Simulation summary

Within r²SCAN, Aurivillius-phase W2Bi2O9(010) surface (Pbcn) (outermost layer 2 O, subsurface 4 O) is found to have a directionally averaged tensile surface stress of 0.3 N/m.
Bi2CaO4(10-1) surface (C2/c) (outermost layer O, subsurface O and Ca2Bi2) was studied in r²SCAN, where its directionally averaged tensile surface stress equals 0.4 N/m.
Within r²SCAN, GaHg2AgS4(101) surface (I-42m) (outermost layer half a layer of Ag, subsurface S) is found to have a directionally averaged tensile surface stress of -0.3 N/m.
Within r²SCAN, the (100) surface of ScCu2Al (Fm-3m) (ending in half a plane of Cu over ScAl) is found to have a directionally averaged tensile surface stress of 1.5 N/m.
FeSbTe(100) surface (P21/c) (outermost layer Te, subsurface Fe) was studied in r²SCAN, where its directionally averaged tensile surface stress equals 0.0 N/m.
Within r²SCAN, Mn3Ge5(001) surface (P-4n2) (outermost layer half a layer of MnGe2, subsurface Mn) is found to have a directionally averaged tensile surface stress of 0.5 N/m.
Within r²SCAN+rVV10, Fe2CsSe3(010) surface (Cmcm) (outermost layer Cs, subsurface Se) is found to have a directionally averaged tensile surface stress of 0.1 N/m.
The (131) surface of TbNiGe3 (Cmmm) (ending in NiGe3 over 2 Tb) was studied in r²SCAN, where its directionally averaged tensile surface stress equals 0.0 N/m.
Within r²SCAN, OsCa3LiO6(01-12) surface (R-3c) (outermost layer half a layer of LiCa, subsurface O) is found to have a directionally averaged tensile surface stress of 0.6 N/m.
MgSe2(101) surface (Pnnm) (outermost layer Se, subsurface Mg) was studied in r²SCAN, where its directionally averaged tensile surface stress equals 1.0 N/m.
A (110)-oriented surface of blue gold (In2Au) (outermost layer In2Au, subsurface In2Au) was studied in r²SCAN, where its directionally averaged tensile surface stress equals 1.3 N/m.
Y6Se5(131) surface (C2/m) (outermost layer Y6Se5, subsurface Y6Se5) was studied in r²SCAN+rVV10, where its directionally averaged tensile surface stress equals 1.7 N/m.
Within r²SCAN, the (103) surface of FePd2 (I4/mmm) (ending in FePd2 over FePd2) is found to have a directionally averaged tensile surface stress of 1.7 N/m.
Ru2MgO6(10-10) surface (P321) (outermost layer O, subsurface 2 O and MgRu) was studied in r²SCAN, where its directionally averaged tensile surface stress equals -0.2 N/m.
Zn2TeSe(102) surface (I-42d) (outermost layer Zn, subsurface Zn2Te2Se2) was studied in r²SCAN+rVV10, where its directionally averaged tensile surface stress equals 0.4 N/m.
HgKSbS3(111) surface (C2/c) (outermost layer S, subsurface Hg) was studied in r²SCAN+rVV10, where its directionally averaged tensile surface stress equals 0.3 N/m.
Within r²SCAN, Sc2Ba3O6(101) surface (I4/mmm) (outermost layer ScO, subsurface O) is found to have a directionally averaged tensile surface stress of 1.7 N/m.
Within r²SCAN, PdLi3(111) surface (Fm-3m) (outermost layer half a layer of Li, subsurface Li and Pd) is found to have a directionally averaged tensile surface stress of 0.9 N/m.
Cu3AsS4(100) surface (P-43m) (outermost layer half a layer of Cu, subsurface 2 S) was studied in r²SCAN, where its directionally averaged tensile surface stress equals 0.0 N/m.
The (001) surface of Nb4B3C2 (Cmcm) (ending in Nb4B3C2 over Nb4B3C2) was studied in r²SCAN, where its directionally averaged tensile surface stress equals 2.1 N/m.
Within r²SCAN, hexagonal ditantalum nitride(10-10) surface (P-31m) (outermost layer half a layer of Ta2N, subsurface Ta2N) is found to have a directionally averaged tensile surface stress of 0.9 N/m.
Ga3Ru2Ni(110) surface (Cmmm) (outermost layer half a layer of Ni, subsurface Ga) was studied in r²SCAN, where its directionally averaged tensile surface stress equals 1.5 N/m.
Within r²SCAN, a (101)-oriented surface of copper metavanadate (CuV2O6) (P-1) (outermost layer O, subsurface 2 O) is found to have a directionally averaged tensile surface stress of 1.0 N/m.
Within r²SCAN, the (001) surface of BaAg2Ge2 (I4/mmm) (ending in half a plane of Ba over Ge) is found to have a directionally averaged tensile surface stress of 0.5 N/m.